WC predicts that rhombohedral Au4In7Sb in R3m has an electronic DOS in a window of about ±0.4 eV centered on the Fermi energy of 0.365 states/eV per atom. PBE predicts that orthorhombic Ti2NbVSe8 in Pmmm has an electronic DOS in a window of about ±0.4 eV centered on the Fermi energy of 0.532 states/eV per atom, a DOS spin polarization near EF of 28.75 % and a largest atomic spin magnetic moment of 1.086 Bohr magnetons. PBE gives Ruddlesden–Popper Sr3V2O7 (remark: doubtful) an electronic DOS in a window of about ±0.4 eV centered on the Fermi energy of 0.333 states/eV per atom and a DOS spin polarization near EF of 40.83 %. LDA gives monoclinic Ta5NbV2C8 in P2/m an electronic DOS in a window of about ±0.4 eV centered on the Fermi energy of 0.390 states/eV per atom. PBEsol gives orthorhombic Ti3MoAl8 in Amm2 (-1.5% uniaxial deformation along [100]) an electronic DOS in a window of about ±0.4 eV centered on the Fermi energy of 0.559 states/eV per atom, a strain energy Es of 1.935 meV/atom and an applied uniaxial stress (σ > 0 for tension) of -2.424 GPa. r²SCAN gives Pt2Ge in Pnma (on the lattice of Co2Ge) an electronic DOS in a window of about ±0.4 eV centered on the Fermi energy of 0.277 states/eV per atom. r²SCAN predicts that monoclinic W3TaO8 in P2/m has an electronic DOS in a window of about ±0.4 eV centered on the Fermi energy of 0.360 states/eV per atom. rSCAN gives trigonal MgCd3Cu2O6 in P3m1 ((0001) biaxial strain, ε = +1.6%) an electronic DOS in a window of about ±0.4 eV centered on the Fermi energy of 0.267 states/eV per atom. AM05 gives cubic molybdenum antimonide (Mo3Sb7) in Im-3m (remark: doubtful) an electronic DOS in a window of about ±0.4 eV centered on the Fermi energy of 0.720 states/eV per atom. PBE predicts that trigonal Nb5MoC3O3 in P3m1 (same cell size and shape as Nb5MoC3N3) has an electronic DOS in a window of about ±0.4 eV centered on the Fermi energy of 0.473 states/eV per atom. PBEsol predicts that orthorhombic Fe4O3F5 in Cmcm (remark: not the ground state) has an electronic DOS in a window of about ±0.4 eV centered on the Fermi energy of 0.646 states/eV per atom, a DOS spin polarization near EF of -62.39 % and a largest atomic spin magnetic moment of 3.489 Bohr magnetons. PBEsol predicts that hexagonal AgRu in P-6m2 has an electronic DOS in a window of about ±0.4 eV centered on the Fermi energy of 1.322 states/eV per atom.